Calculated properties

According to PET-MAD-S 1.6 (machine-learned potential), Se substituting for Te (5-fold site) in La4Te7 (Cmm2) (1 in 21) has a ΔE_sub of -0.53 eV.

According to DFT-PBEsol, Ir_Cr in C11b Cr2Al (1/18 substitution) has a ΔE_sub of -1.11 eV.

At the DFT (r2SCAN) level, Cd_Sr in tetragonal SrCuO2 (1/8 substitution) (remark: doubtful: it includes the strain energy of another functional's geometry) shows a ΔE_sub of 4.35 eV.

At the DFT (r2SCAN) level, Pb_Al (site 2 of 6) in AgCu3Al6 (P3m1, No. 156) (1/18 substitution) shows a ΔE_sub of 1.31 eV.